DFT results

| compound | symmetry | case | theory | result |
|---|---|---|---|---|
| AlTcSi | I4mm | - | DFT-HSE06 | calculated lowest direct bandgap 1.90 eV; calculated band-gap energy (incl. SOC) 1.15 eV |
| ordered PtSe0.5S0.5 | P-4m2 | neutral platinum vacancy defect, Pt-rich | DFT-r2SCAN | energy of formation 1.94 eV |
| Ag8InAl7Te16 | I-4 | - | HSEsol | crystallographic density Dx 5.53 g/cm³; E_hull (compound itself excluded from the hull) 1 meV atom⁻¹ |
| CuGe64 | R-3m | interstitial Ne | DFT-r2SCAN | volume change on inserting one Ne atom 11.9 Å^3; Ne-induced change in net cell magnetic moment (one atom added) 0.00 μ_B |